Simulation summary

Compound  Symmetry  System  Method  Remark  Result
(3-aminopropyl)triethoxysilane adsorbed on dried amorphous SiO2, with strained, exposed Si and 1.4 free OH per nm²  -  coverage 0.69 per nm², intact  r²SCAN+rVV10  one small patch, and a learned potential made the glass; the surface is metastable, as it has a lower form  shortest bond from adsorbate N to surface Si 1.89 Å; shortest hydrogen bond (O-H···O, from the surface's H to the acceptor) 1.79 Å; largest change in C-N bond length on adsorption 0.029 Å; largest change in C-O bond length on adsorption 0.026 Å; largest change in N-H bond length on adsorption 0.015 Å
gaseous GeH3(NEt2)⁺  -  doublet, cation of: (diethylamino)germane  ωB97X-D3(BJ)  -  Hirshfeld charge on the Ge atom 0.45 e; Hirshfeld charge on each lone H on the central Ge -0.02 e; Hirshfeld charge on the diethylamido ligand 0.59 e; Hirshfeld spin population on the Ge atom 0.03; Hirshfeld spin population on each lone H on the central Ge 0; Hirshfeld spin population on the diethylamido ligand 0.95
LaAuAl3  I4mm  r2SCAN structure  HSE06 + Boltzmann transport with a constant relaxation time  the same calculation in r2SCAN missed its lab check on Hall coefficients for a constant mean free path  ordinary weak-field Hall coefficient at 295 K (negative if electron-like) (field along a) 1.43 ×10⁻¹⁰ m³/C; ordinary weak-field Hall coefficient at 295 K (negative if electron-like) (field along c) 0.386 ×10⁻¹⁰ m³/C; ordinary weak-field Hall coefficient at 295 K (negative if electron-like) (averaged over directions) 1.08 ×10⁻¹⁰ m³/C
BN adsorbed on Si-terminated IrSi(011) (axes b < a < c)  -  -  rev-vdW-DF2  -  net Bader charge on the adsorbate -0.78 e; work function change on adsorption (one adsorbate per 1.57 nm²) 0.11 eV; highest harmonic wavenumber of the adsorbate 1443 cm-1
fluorinated (-111) surface of monoclinic HfO2 with 18.3 F atoms per nm²  -  reaction Hf* + 4 F* + 2 H2(g) → Hf vacancy + HfH2F2(g) + 2 HF(g) at a top Hf atom (originally bonded to already come out onto the surface, 6.3 Å from its site, and has 6 F), in a rebuilt form of the surface, 1.31 nm² cell  rev-vdW-DF2//r²SCAN+rVV10  r2SCAN+rVV10 missed its lab check on which materials etch; the surface has many rebuilt forms, and lower ones may exist; the surface is metastable, as it has a lower form  overall reaction energy per atom removed 6.62 eV
amorphous form of In2O3  -  In atom (bonded to 6 O at 2.10 to 2.40 Å), defect-free, quenched sample 3  HSE06 on r²SCAN geometries  such values missed their lab check, which had only other elements; a learned potential made the glass  quadrupole coupling C_Q of ¹¹⁵In -227 MHz
the gas-phase dissociative ionization e⁻ + Mg(OH) → Mg⁺ + OH + 2 e⁻  -  -  PBE0-D3(BJ)//ωB97X-D3(BJ)  not checked against measurements  thermochemical threshold energy at 0 K 10.58 eV
ZrO2 with the monoclinic P21/c structure, Yb acceptors on 18.8% of the cation sublattice, O-site vacancies (4.69%) providing charge compensation  -  stress-free, one quasi-random Zr26Yb6O61 cell  GGA-PBEsol  the monoclinic phase is strongly distorted  mean static permittivity (at fixed strain) 20.3; lowest principal static permittivity (at fixed strain) 18.1; middle principal static permittivity (at fixed strain) 20.7; highest principal static permittivity (at fixed strain) 21.9